First-principles data

Crystal	Symmetry	System	Method	Calculated energy gap [eV]
W$_2$VMo	Fm$\bar{3}$m, cubic	-	AM05	0.00
InAlS2	C2/c	on the lattice of InAlSe2	r2SCANh	1.45
disodium selenate	I$\bar{4}$2m, tetragonal	-	r2SCAN0+SOC	6.97
Sn2GeSi	P3m1	-	mBEEF	0.00
LiMoOsIn	F$\bar{4}$3m, cubic	-	HSE12s	0.00
TiIrCoAl	F$\bar{4}$3m, cubic	at 4 GPa	WC	0.00
Cs$_2$PtF$_4$Cl$_2$	I4/mmm, tetragonal	-	DFT (LDA)	1.85
VAl$_2$	Cmmm, orthorhombic	-	WC	0.00
ordered Sr$_{0.5}$Ca$_{0.5}$Mg$_2$SiSn	Amm2, orthorhombic	-	DFT-HSE06	0.00
CaPb$_2$Br$_2$Cl$_4$	Cm, monoclinic	-	r2SCAN50	6.83
BaCoAsO$_6$	P312, trigonal	on the lattice of BaRhAsO6	HISS	2.20
SrSnSe$_2$	Cm, monoclinic	-	HSEsol	0.76